Simulation summary

[HISS] interstitial O near the interface of monoclinic HfO2(001) on amorphous SiO2, 5.1 Å into the monoclinic HfO2 from interface 2, bonded to 3 Hf + 1 O at charge +2, bonded to 3 Hf at charge -2 (remark: one site in one model; a metastable level in HSE06; the defect moves or rebonds away from this site; the same calculation in HSE06 missed its lab check): thermodynamic transition level ε(+1/0) referenced to the valence band maximum of monoclinic HfO2 = 1.15 eV, thermodynamic transition level ε(0/-1) referenced to the valence band maximum of monoclinic HfO2 = 2.72 eV, thermodynamic transition level ε(-1/-2) referenced to the valence band maximum of monoclinic HfO2 = 2.05 eV